crystal	system	theory	remark	result
perovskite-type SrTiO3 in which lanthanum replaces 1 of the strontium atoms and aluminum replaces 1 of the titanium atoms in 4 formula units	(111) epilayer commensurately strained on SrRuO3, most stable atomic arrangement identified, sp. gr. P1	r2SCAN+rVV10	not checked against measurements; for one orientation of the dopants	effective CN of La atoms 10.9; maximum deviation of lanthanum from its ideal crystallographic position 0.10 Å; average Ti bond length 1.957 Å; minimum bond length around Ti 1.918 Å; effective CN of Ti atoms 6; maximum deviation of titanium from its ideal crystallographic position 0.04 Å
perovskite SrTiO3 with 1 La for Sr and 1 Al for Ti in 4 formula units	lowest arrangement found, (001) film at 0% biaxial strain, space group P1	r2SCAN+rVV10	not checked against measurements; for one orientation of the dopants	effective CN of La atoms 11.0; maximum deviation of lanthanum from its ideal crystallographic position 0.09 Å; average Ti bond length 1.950 Å; minimum bond length around Ti 1.924 Å; effective CN of Ti atoms 6; maximum deviation of titanium from its ideal crystallographic position 0.03 Å
polar orthorhombic (Pca21) ZrO2 with La on 6.25% of the cation sites and compensating vacancies on 1.56% of the O sites	fully relaxed, single Zr30La2O63 SQS	r2SCAN+rVV10	-	average effective coordination number of La 6.6; average bond length of La 2.396 Å; average effective coordination number of Zr 6.6; average bond length of Zr 2.144 Å; average effective coordination number of O 3.3; average bond length of O 2.149 Å
rutile TiO2 supercell (16 formula units) with 1 La substituting for Ti and 1 F for O	most stable of the configurations tested, unstressed, monoclinic Cm	r2SCAN+rVV10	not checked against measurements; the rutile cell is partly reconstructed; the rutile cell can't hold a distortion that may lower it	effective CN of La atoms 6.1; maximum deviation of lanthanum from its ideal crystallographic position 0.38 Å; maximum deviation of oxygen from its ideal crystallographic position 0.50 Å; maximum deviation of fluorine from its ideal crystallographic position 0.23 Å
vacancy-compensated La-doped Hf0.5Zr0.5O2 in the antipolar Pbca structure, 6.25% La on cation sites, 1.56% V_O on O sites	polar-phase (001) in-plane lattice, ε∥ = -3%, this phase in its lowest-energy epitaxial orientation, single quasirandom Hf15Zr15La2O63 supercell	r2SCAN+rVV10	-	average effective coordination number of La 6.4; average bond length of La 2.381 Å; average effective coordination number of Hf 6.7; average bond length of Hf 2.127 Å; average effective coordination number of Zr 6.6; average bond length of Zr 2.140 Å
rutile TiO2 with 1 La for Ti and 1 interstitial Li in 8 formula units	lowest arrangement found, stress-free, space group P1	r2SCAN+rVV10	not checked against measurements; the rutile cell is partly reconstructed	effective CN of La atoms 6.2; maximum deviation of lanthanum from its ideal crystallographic position 0.36 Å; maximum deviation of oxygen from its ideal crystallographic position 0.62 Å; average Li bond length 1.965 Å; minimum bond length around Li 1.886 Å; effective CN of Li atoms 4.3
HfO2:La,Al (antipolar Pbca, La = 3.12% of cations, Al = 3.12% of cations, compensating V_O = 1.56% of O sites)	fully relaxed, single Hf30LaAlO63 SQS	r2SCAN+rVV10	-	average effective coordination number of La 6.5; average bond length of La 2.423 Å; average effective coordination number of Hf 6.7; average bond length of Hf 2.130 Å; average effective coordination number of Al 5.6; average bond length of Al 1.963 Å
polar orthorhombic (Pca2_1) ZrO2, La on 12.5% of cation sites, Ti on 6.25% of cation sites, compensating O vacancies on 3.12% of O sites	fully relaxed, single Zr26La4Ti2O62 SQS	r2SCAN+rVV10	the polar phase is strongly distorted	average effective coordination number of La 7.3; average bond length of La 2.429 Å; average effective coordination number of Zr 6.5; average bond length of Zr 2.143 Å; average effective coordination number of Ti 5.1; average bond length of Ti 1.950 Å
tetragonal (P42/nmc) Hf0.5Zr0.5O2 with La on 6.25% of the cation sites and F on 3.12% of the anion sites	stress-free, one quasi-random Hf15Zr15La2O62F2 cell	r2SCAN+rVV10	-	average effective coordination number of La 7.8; average bond length of La 2.417 Å; average effective coordination number of Hf 6.6; average bond length of Hf 2.138 Å; average effective coordination number of Zr 6.6; average bond length of Zr 2.151 Å
cation-codoped polar orthorhombic HfO2 containing La (12.5% of cation sites) and W (6.25% of cation sites)	fully relaxed, single Hf26La4W2O64 SQS	r2SCAN+rVV10	-	average effective coordination number of La 6.8; average bond length of La 2.380 Å; average effective coordination number of Hf 6.5; average bond length of Hf 2.130 Å; average effective coordination number of W 5.3; average bond length of W 1.914 Å
polar orthorhombic (Pca2_1) ZrO2, La on 6.25% of cation sites, Ge on 3.12% of cation sites, compensating O vacancies on 1.56% of O sites	fully relaxed, single Zr29La2GeO63 SQS	r2SCAN+rVV10	-	average effective coordination number of La 7.0; average bond length of La 2.396 Å; average effective coordination number of Zr 6.5; average bond length of Zr 2.142 Å; average effective coordination number of Ge 4.0; average bond length of Ge 1.804 Å
polar orthorhombic (Pca21) Hf0.5Zr0.5O2 with La on 12.5% of the cation sites, Si on 6.25% of the cation sites and compensating vacancies on 3.12% of the O sites	stress-free, one quasi-random Hf13Zr13La4Si2O62 cell	r2SCAN+rVV10	-	average effective coordination number of La 7.3; average bond length of La 2.445 Å; average effective coordination number of Hf 6.2; average bond length of Hf 2.108 Å; average effective coordination number of Zr 6.2; average bond length of Zr 2.132 Å
tetragonal polymorph of Hf0.5Zr0.5O2 (P42/nmc) with 6.25% of its cation sites taken by La and 6.25% by Ta	fully relaxed, single Hf14Zr14La2Ta2O64 SQS	r2SCAN+rVV10	-	average effective coordination number of La 7.8; average bond length of La 2.415 Å; average effective coordination number of Hf 6.5; average bond length of Hf 2.130 Å; average effective coordination number of Zr 6.7; average bond length of Zr 2.158 Å
polar orthorhombic (Pca21) ZrO2 with La on 6.25% of the cation sites, Si on 3.12% of the cation sites and compensating vacancies on 1.56% of the O sites	stress-free, one quasi-random Zr29La2SiO63 cell	r2SCAN+rVV10	-	average effective coordination number of La 7.0; average bond length of La 2.396 Å; average effective coordination number of Zr 6.4; average bond length of Zr 2.139 Å; average effective coordination number of Si 4.0; average bond length of Si 1.679 Å
monoclinic (P21/c) Hf0.5Zr0.5O2 with La on 6.25% of the cation sites, Ti on 3.12% of the cation sites and compensating vacancies on 1.56% of the O sites	stress-free, one quasi-random Zr15Hf14La2TiO63 cell	r2SCAN+rVV10	-	average effective coordination number of La 6.6; average bond length of La 2.372 Å; average effective coordination number of Hf 6.6; average bond length of Hf 2.127 Å; average effective coordination number of Zr 6.6; average bond length of Zr 2.141 Å
ZrO2 with the monoclinic P21/c structure and dual cation substitution by La (6.25%) and Mo (3.12%)	fully relaxed, single Zr29La2MoO64 SQS	r2SCAN+rVV10	-	average effective coordination number of La 6.7; average bond length of La 2.359 Å; average effective coordination number of Zr 6.7; average bond length of Zr 2.145 Å; average effective coordination number of Mo 5.5; average bond length of Mo 1.935 Å